Q: What does RPBE//rev-vdW-DF2 give for an adlayer of atomic H on Si/Ti-terminated C54-TiSi2(131) (axes a < b < c) (1.11 nm² cell) (remark: not checked against measurements)?
A: The mean formation energy per adsorbate (0.9 per nm², against H2(g)) is -0.10 eV, the mean formation energy per adsorbate (2.7 per nm², against H2(g)) is -0.07 eV, the mean formation energy per adsorbate (5.4 per nm², against H2(g)) is -0.05 eV, the mean formation energy per adsorbate (8.1 per nm², against H2(g)) is -0.05 eV, the mean formation energy per adsorbate (10.9 per nm², against H2(g)) is -0.06 eV and the mean formation energy per adsorbate (13.6 per nm², against H2(g)) is -0.04 eV.

Task: estimate the optB88-vdW//rev-vdW-DF2 result for an overlayer of (CH₃)₃CN on Si-terminated Mo₅Si₃(110) (surface cell area 1.68 nm²) (remark: not checked against measurements; the surface itself rearranges; a forced packing, past saturation).
Answer: mean formation energy per adsorbate (4.8 per nm², against CH4(g), NH3(g) and H2(g)) 2.54 eV

Q: What does r2SCAN+rVV10//rev-vdW-DF2 give for (CH₃)₃CN adlayer on the Mo(110) surface (surface cell area 1.75 nm²) (remark: not checked against measurements)?
A: The mean formation energy per adsorbate (4.0 per nm², against CH4(g), NH3(g) and H2(g)) is 1.49 eV.

Task: estimate the RPBE//rev-vdW-DF2 result for cyclopentadienyl adsorbates on cobalt (0001) (surface cell area 1.33 nm²) (remark: not checked against measurements; at best metastable in rev-vdW-DF2).
Answer: mean formation energy per adsorbate (3.8 per nm², against CH4(g) and H2(g)) 7.18 eV

Task: estimate the rev-vdW-DF2 result for the Si-terminated hexagonal MoSi₂(10-11) surface with a layer of adsorbed Cl atoms (surface cell area 1.07 nm²) (remark: not checked against measurements).
Answer: mean formation energy per adsorbate (0.9 per nm², against Cl2(g)) -2.19 eV and mean formation energy per adsorbate (3.7 per nm², against Cl2(g)) -2.01 eV

Task: estimate the rev-vdW-DF2 result for an adlayer of acac on Ru(10-15) (1.69 nm² cell, acac: acetylacetonate) (remark: not checked against measurements).
Answer: mean formation energy per adsorbate (0.6 per nm², against CH4(g), H2O(g) and H2(g)) 2.88 eV, mean formation energy per adsorbate (1.2 per nm², against CH4(g), H2O(g) and H2(g)) 3.18 eV, mean formation energy per adsorbate (1.8 per nm², against CH4(g), H2O(g) and H2(g)) 3.23 eV, mean formation energy per adsorbate (2.4 per nm², against CH4(g), H2O(g) and H2(g)) 3.29 eV, mean formation energy per adsorbate (3.0 per nm², against CH4(g), H2O(g) and H2(g)) 3.71 eV and mean formation energy per adsorbate (4.1 per nm², against CH4(g), H2O(g) and H2(g)) 4.18 eV

Q: What does rev-vdW-DF2 give for an adlayer of dmap on Ni-terminated δ-Ni2Si(100) (axes b < a < c) (1.05 nm² cell, dmap: 1-dimethylamino-2-propoxide) (remark: not checked against measurements; a forced packing, past saturation)?
A: The mean formation energy per adsorbate (4.8 per nm², against CH4(g), H2O(g), NH3(g) and H2(g)) is 4.18 eV.

Task: estimate the rev-vdW-DF2 result for CH₃O(ads) on θ-phase CuAl₂(001), Al termination (surface cell area 1.46 nm²) (remark: not checked against measurements; lies above a mixture of thinner and denser layers in rev-vdW-DF2).
Answer: mean formation energy per adsorbate (4.1 per nm², against CH4(g), H2O(g) and H2(g)) -0.35 eV and mean formation energy per adsorbate (6.8 per nm², against CH4(g), H2O(g) and H2(g)) -0.35 eV

Q: What does RPBE//rev-vdW-DF2 give for an adlayer of atomic C on Al-terminated γ-TiAl(110) (surface cell area 1.37 nm²) (remark: not checked against measurements; a forced packing, past saturation)?
A: The mean formation energy per adsorbate (12.4 per nm², against CH4(g) and H2(g)) is 2.46 eV.

Q: What does optB88-vdW//rev-vdW-DF2 give for an adlayer of atomic Si on Si-terminated TiSi(210) (axes b < c < a) (surface cell area 0.97 nm²) (remark: not checked against measurements; lies above a mixture of thinner and denser layers in rev-vdW-DF2)?
A: The mean formation energy per adsorbate (4.1 per nm², against SiH4(g) and H2(g)) is -0.10 eV, the mean formation energy per adsorbate (6.2 per nm², against SiH4(g) and H2(g)) is -0.06 eV, the mean formation energy per adsorbate (8.2 per nm², against SiH4(g) and H2(g)) is -0.05 eV, the mean formation energy per adsorbate (10.3 per nm², against SiH4(g) and H2(g)) is -0.11 eV and the mean formation energy per adsorbate (12.3 per nm², against SiH4(g) and H2(g)) is -0.11 eV.

Q: What does r2SCAN+rVV10//rev-vdW-DF2 give for the SiF adsorbate layer on the mixed Ni–Si termination of NiSi(010) (axis convention b < a < c) (surface cell area 1.16 nm²) (remark: not checked against measurements)?
A: The mean formation energy per adsorbate (0.9 per nm², against HF(g), SiH4(g) and H2(g)) is -2.20 eV, the mean formation energy per adsorbate (6.9 per nm², against HF(g), SiH4(g) and H2(g)) is -2.25 eV, the mean formation energy per adsorbate (8.7 per nm², against HF(g), SiH4(g) and H2(g)) is -1.98 eV, the mean formation energy per adsorbate (10.4 per nm², against HF(g), SiH4(g) and H2(g)) is -1.79 eV, the mean formation energy per adsorbate (12.1 per nm², against HF(g), SiH4(g) and H2(g)) is -1.60 eV and the mean formation energy per adsorbate (13.0 per nm², against HF(g), SiH4(g) and H2(g)) is -1.49 eV.

Task: estimate the optB88-vdW//rev-vdW-DF2 result for SiCl/PtSi(011), Si-terminated (axes b < a < c) (surface cell area 1.58 nm²) (remark: not checked against measurements; the surface itself rearranges; at best metastable in rev-vdW-DF2).
Answer: mean formation energy per adsorbate (10.1 per nm², against SiH4(g), HCl(g) and H2(g)) -0.99 eV

Q: What does RPBE//rev-vdW-DF2 give for an adlayer of CoCp on Co/Si-terminated CoSi(100) (1.17 nm² cell) (remark: not checked against measurements)?
A: The mean formation energy per adsorbate (0.9 per nm², against Co(s), CH4(g) and H2(g)) is 5.66 eV, the mean formation energy per adsorbate (1.7 per nm², against Co(s), CH4(g) and H2(g)) is 5.73 eV, the mean formation energy per adsorbate (2.6 per nm², against Co(s), CH4(g) and H2(g)) is 6.03 eV and the mean formation energy per adsorbate (4.3 per nm², against Co(s), CH4(g) and H2(g)) is 7.09 eV.

Task: estimate the RPBE//rev-vdW-DF2 result for OH adlayer on the Ir(111) surface (surface cell area 1.03 nm²) (remark: at best metastable in rev-vdW-DF2; lies above a mixture of thinner and denser layers in rev-vdW-DF2).
Answer: mean formation energy per adsorbate (3.9 per nm², against H2O(g) and H2(g)) 0.48 eV and mean formation energy per adsorbate (9.7 per nm², against H2O(g) and H2(g)) 0.46 eV

Q: What does r2SCAN+rVV10//rev-vdW-DF2 give for an overlayer of CH₃C on Al-terminated Al₃Ti(110) (surface cell area 1.4 nm²) (remark: not checked against measurements; the surface itself rearranges)?
A: The mean formation energy per adsorbate (5.7 per nm², against CH4(g) and H2(g)) is 2.35 eV and the mean formation energy per adsorbate (7.1 per nm², against CH4(g) and H2(g)) is 2.40 eV.

Task: estimate the r2SCAN+rVV10//rev-vdW-DF2 result for a layer of CH₃O adsorbed on the nitrogen-terminated (10-11) face of epsilon-TaN (surface cell area 1.12 nm²) (remark: not checked against measurements; the surface itself rearranges; a forced packing, past saturation).
Answer: mean formation energy per adsorbate (11.6 per nm², against CH4(g), H2O(g) and H2(g)) -0.02 eV and mean formation energy per adsorbate (12.5 per nm², against CH4(g), H2O(g) and H2(g)) 0.23 eV

Task: estimate the RPBE//rev-vdW-DF2 result for an overlayer of CH₃C on the Mo/N-terminated (001) surface of β-Mo₂N (surface cell area 1.08 nm²) (remark: not checked against measurements).
Answer: mean formation energy per adsorbate (0.9 per nm², against CH4(g) and H2(g)) 1.79 eV, mean formation energy per adsorbate (1.9 per nm², against CH4(g) and H2(g)) 1.86 eV, mean formation energy per adsorbate (2.8 per nm², against CH4(g) and H2(g)) 1.95 eV, mean formation energy per adsorbate (4.6 per nm², against CH4(g) and H2(g)) 2.15 eV, mean formation energy per adsorbate (5.6 per nm², against CH4(g) and H2(g)) 2.28 eV and mean formation energy per adsorbate (6.5 per nm², against CH4(g) and H2(g)) 2.47 eV

Q: What does RPBE//rev-vdW-DF2 give for adsorbed layer of N atoms on Al/Ni-terminated NiAl(110) (surface cell area 0.94 nm²) (remark: not checked against measurements; the surface itself rearranges)?
A: The mean formation energy per adsorbate (6.4 per nm², against N2(g)) is 0.32 eV and the mean formation energy per adsorbate (10.7 per nm², against N2(g)) is 0.37 eV.

Task: estimate the RPBE//rev-vdW-DF2 result for an adlayer of NbCp on Si-terminated NbSi2(10-12) (surface cell area 1.53 nm²) (remark: not checked against measurements; the surface itself rearranges).
Answer: mean formation energy per adsorbate (2.0 per nm², against Nb(s), CH4(g) and H2(g)) 4.74 eV, mean formation energy per adsorbate (2.6 per nm², against Nb(s), CH4(g) and H2(g)) 4.98 eV and mean formation energy per adsorbate (4.6 per nm², against Nb(s), CH4(g) and H2(g)) 6.38 eV

Task: estimate the rev-vdW-DF2 result for an adlayer of acac on Al/Co-terminated CoAl(110) (1.6 nm² cell, acac: acetylacetonate) (remark: not checked against measurements; the program warned about an electronic state).
Answer: mean formation energy per adsorbate (0.6 per nm², against CH4(g), H2O(g) and H2(g)) 3.53 eV and mean formation energy per adsorbate (1.9 per nm², against CH4(g), H2O(g) and H2(g)) 3.54 eV

Q: What does rev-vdW-DF2 give for an adlayer of SiCl on Pt(111) (1.29 nm² cell)?
A: The mean formation energy per adsorbate (0.8 per nm², against SiH4(g), HCl(g) and H2(g)) is -3.26 eV, the mean formation energy per adsorbate (3.1 per nm², against SiH4(g), HCl(g) and H2(g)) is -3.14 eV, the mean formation energy per adsorbate (6.2 per nm², against SiH4(g), HCl(g) and H2(g)) is -3.04 eV and the mean formation energy per adsorbate (7.0 per nm², against SiH4(g), HCl(g) and H2(g)) is -2.97 eV.

Q: What does RPBE//rev-vdW-DF2 give for atomic Si adsorbed on Si-terminated TaSi₂(10-12) (surface cell area 1.53 nm²) (remark: not checked against measurements)?
A: The mean formation energy per adsorbate (0.7 per nm², against SiH4(g) and H2(g)) is -0.15 eV, the mean formation energy per adsorbate (3.9 per nm², against SiH4(g) and H2(g)) is -0.22 eV, the mean formation energy per adsorbate (5.9 per nm², against SiH4(g) and H2(g)) is -0.14 eV, the mean formation energy per adsorbate (7.9 per nm², against SiH4(g) and H2(g)) is -0.09 eV and the mean formation energy per adsorbate (13.8 per nm², against SiH4(g) and H2(g)) is 0.10 eV.

Task: estimate the optB88-vdW//rev-vdW-DF2 result for adsorbed layer of I atoms on N/Ti-terminated TiN(100) (surface cell area 1.07 nm²) (remark: not checked against measurements).
Answer: mean formation energy per adsorbate (0.9 per nm², against I2(g)) -1.95 eV, mean formation energy per adsorbate (1.9 per nm², against I2(g)) -1.85 eV, mean formation energy per adsorbate (2.8 per nm², against I2(g)) -1.77 eV, mean formation energy per adsorbate (3.7 per nm², against I2(g)) -1.72 eV, mean formation energy per adsorbate (4.7 per nm², against I2(g)) -1.65 eV and mean formation energy per adsorbate (5.6 per nm², against I2(g)) -1.60 eV

Q: What does rev-vdW-DF2 give for atomic C adlayer on Rh(211) (surface cell area 1.07 nm²) (remark: the surface itself rearranges)?
A: The mean formation energy per adsorbate (5.6 per nm², against CH4(g) and H2(g)) is 1.32 eV, the mean formation energy per adsorbate (7.5 per nm², against CH4(g) and H2(g)) is 1.40 eV, the mean formation energy per adsorbate (9.4 per nm², against CH4(g) and H2(g)) is 1.45 eV, the mean formation energy per adsorbate (11.2 per nm², against CH4(g) and H2(g)) is 1.55 eV and the mean formation energy per adsorbate (13.1 per nm², against CH4(g) and H2(g)) is 1.74 eV.

Task: estimate the r2SCAN+rVV10//rev-vdW-DF2 result for a layer of adsorbed acetylacetonate ligands on the Co/Si-terminated CoSi₂(110) surface (1.21 nm² cell, acac: acetylacetonate) (remark: not checked against measurements).
Answer: mean formation energy per adsorbate (0.8 per nm², against CH4(g), H2O(g) and H2(g)) 3.98 eV, mean formation energy per adsorbate (1.6 per nm², against CH4(g), H2O(g) and H2(g)) 3.88 eV, mean formation energy per adsorbate (2.5 per nm², against CH4(g), H2O(g) and H2(g)) 4.30 eV, mean formation energy per adsorbate (3.3 per nm², against CH4(g), H2O(g) and H2(g)) 4.68 eV and mean formation energy per adsorbate (4.9 per nm², against CH4(g), H2O(g) and H2(g)) 5.43 eV

Q: What does RPBE//rev-vdW-DF2 give for CHC overlayer on RuAl(110) with both Al and Ru exposed (surface cell area 1.01 nm²) (remark: not checked against measurements)?
A: The mean formation energy per adsorbate (1.0 per nm², against CH4(g) and H2(g)) is 3.00 eV, the mean formation energy per adsorbate (2.0 per nm², against CH4(g) and H2(g)) is 2.93 eV, the mean formation energy per adsorbate (3.0 per nm², against CH4(g) and H2(g)) is 2.96 eV, the mean formation energy per adsorbate (3.9 per nm², against CH4(g) and H2(g)) is 2.94 eV, the mean formation energy per adsorbate (4.9 per nm², against CH4(g) and H2(g)) is 3.13 eV and the mean formation energy per adsorbate (5.9 per nm², against CH4(g) and H2(g)) is 3.22 eV.

Q: What does optB88-vdW//rev-vdW-DF2 give for an adlayer of CN on Hf/N-terminated HfN(100) (1.03 nm² cell) (remark: not checked against measurements; the surface itself rearranges)?
A: The mean formation energy per adsorbate (7.8 per nm², against CH4(g), NH3(g) and H2(g)) is 1.66 eV.

Task: estimate the optB88-vdW//rev-vdW-DF2 result for NH overlayer on Al₃Sc(111) with both Al and Sc exposed (surface cell area 1.16 nm²) (remark: not checked against measurements; the surface itself rearranges).
Answer: mean formation energy per adsorbate (13.8 per nm², against NH3(g) and H2(g)) -1.19 eV